DFT results

Crystal	System	Method	Remark	Transition-state energy (relative to the separated reactants) [eV]	Activation barrier (from the adsorbed state) [eV]	Shift of the transition-state energy by the inhibitor (inhibited less uninhibited surface, each at its best site) [eV]
clean Ru(0001)	reaction Ru(chd)(CO)3 → C9H7O3Ru* + H* (by C-H scission; Ru(chd)(CO)3 = tricarbonyl(1,3-cyclohexadiene)ruthenium) at a full inhibitor layer of acetic acid (bound by AcOH → C2H3O2* + ½ H2; 7.6 per nm²), less one molecule per cell,, 1.57 nm² cell	r2SCAN+rVV10	not checked against measurements	1.28	1.81	4.27